When the reaction Si-CH3 + H2S → Si-SH + CH4 of one molecule with one Si-CH3 bond in OSG (SiCOH) with one methyl group per Si atom (modeled as Si₂₂C₂₂O₃₃H₆₆) (a single typical 1.85 Å bond between the attacked Si (bound to 3 O, 1 C) and the leaving C (bound to 3 H, 1 Si, angles to the bond 110°, 111°, 112°)) is calculated with transition-state theory on r²SCAN+rVV10 (remark: not checked against measurements; the glass is a bond-switching model; may be several orders of magnitude too high; no tunnelling or back reaction), the log10 of the rate constant in s⁻¹ (once the molecule is beside the bond, 25 °C) is -32.4 and the log10 of the rate per bond in s⁻¹ (in equilibrium with the gas at 1 bar, 25 °C) is -33.3.

We ran BEEF-vdW + harmonic transition-state theory on rescaled rev-vdW-DF2 geometries and vibrations on F migration toward the Al/Ir-terminated (110) face of IrAl from just beneath it (F coverage 5.9 atoms/nm² (3 per cell), most weakly bound atom moving from its most stable subsurface site (depth ≤ 2.15 Å) to its most stable surface site, the rest staying adsorbed) (remark: not checked against measurements; a whole plane shifted sideways, so it may depend on the slab's size; the saddle leads to a state with another adatom moved) and found that its log10 of the rate constant in s⁻¹ (200 °C) is 12.6, its log10 of the rate constant in s⁻¹ (300 °C) is 12.7 and its log10 of the rate constant in s⁻¹ (400 °C) is 12.7.

We ran RPBE + harmonic transition-state theory on rescaled rev-vdW-DF2 geometries and vibrations on N migration toward the Ni/Si-terminated (010) face of NiSi from just beneath it (axes b < a < c, 1.7 N atoms/nm², from its most stable site up to 2.15 Å deep to that on the surface) (remark: not checked against measurements; a host atom moved far off its site; metastable, as a structure with a displaced host atom lies lower; a whole plane shifted sideways, so it may depend on the slab's size) and found that its log10 of the rate constant in s⁻¹ (200 °C) is 12.2, its log10 of the rate constant in s⁻¹ (300 °C) is 12.3 and its log10 of the rate constant in s⁻¹ (400 °C) is 12.4.

We ran transition-state theory on r²SCAN+rVV10 on the reaction Se-Se + H2 → Se-H + H-Se of one molecule with one Se-Se bond in GeSe₂ with an amorphous structure (representative 2.34 Å Se–Se bond, attacked Se with 1 Se + 1 Ge neighbours, leaving Se with 1 Se + 1 Ge at 102° to the bond) (remark: not checked against measurements; a learned potential made the glass; other bonds change too; may be several orders of magnitude too high; no tunnelling or back reaction) and found that its log10 of the rate constant in s⁻¹ (once the molecule is beside the bond, 25 °C) is -17.9 and its log10 of the rate per bond in s⁻¹ (in equilibrium with the gas at 1 bar, 25 °C) is -26.6.

We ran rev-vdW-DF2 + harmonic transition-state theory on B diffusion into the stepped Ir(211) surface (θ_B = 1.4 atoms/nm², lowest surface minimum → lowest subsurface minimum ≤ 2.15 Å deep) (remark: not checked against measurements; the saddle leads to a state with a displaced host atom) and found that its log10 of the rate constant in s⁻¹ (200 °C) is -5.6, its log10 of the rate constant in s⁻¹ (300 °C) is -2.3 and its log10 of the rate constant in s⁻¹ (400 °C) is 0.0.

We ran r²SCAN+rVV10 + harmonic transition-state theory on rescaled rev-vdW-DF2 geometries and vibrations on inward migration of S at the C54-TiSi₂(111) surface with Si termination (lattice labelled with a < b < c, θ = 1.5 S atoms nm⁻², penetration from the preferred surface site to the preferred site no more than 2.15 Å deep) (remark: not checked against measurements; the clean surface is partly reconstructed; the saddle leads to a state with a displaced host atom) and found that its log10 of the rate constant in s⁻¹ (200 °C) is -27.2, its log10 of the rate constant in s⁻¹ (300 °C) is -20.2 and its log10 of the rate constant in s⁻¹ (400 °C) is -15.4.

We ran transition-state theory on r²SCAN+rVV10 on the reaction Si-H + H2S → Si-SH + H2 of one molecule with one Si-H bond in silicon (amorphous, hydrogenated, 10 at.% H, cell formula H₁₂Si₁₀₈) (bond length 1.49 Å at one typical site, Si under attack bonded to 2 H and 2 Si, leaving H to 1 Si) (remark: not checked against measurements; a learned potential made the glass; may be several orders of magnitude too high; no tunnelling or back reaction) and found that its log10 of the rate constant in s⁻¹ (once the molecule is beside the bond, 25 °C) is -10.3.

We ran BEEF-vdW + harmonic transition-state theory on rescaled rev-vdW-DF2 geometries and vibrations on P migration toward the Si/Ti-terminated (0001) face of Ti₅Si₃ from just beneath it (2.1 P atoms/nm², from the most stable subsurface site within 2.15 Å of the surface to the most stable surface site) (remark: not checked against measurements) and found that its log10 of the rate constant in s⁻¹ (200 °C) is -16.1, its log10 of the rate constant in s⁻¹ (300 °C) is -11.0 and its log10 of the rate constant in s⁻¹ (400 °C) is -7.5.